Within r2SCAN+rVV10, a 4-atom Pd cluster on Mo(110) (lowest heaped or upright form) is found to have a shortest Pd-Pd internuclear distance in the cluster of 2.60 Å, a d_min to surface Mo of 2.54 Å, a net atomic charge summed over the cluster, Bader method of -1.56 e, a Hirshfeld net spin population N↑ − N↓ of the cluster of 0.0 μB and an adhesion energy relative to the free cluster frozen in its supported geometry (positive = bound) of 10.84 eV.